At the WC level, IrCoRhAl4 (Amm2) (remark: doubtful: it includes the strain energy of another functional's geometry) shows a mixing energy relative to IrRh2Al4 and IrCo2Al4 in the Cmmm structure of 5.742 meV atom⁻¹.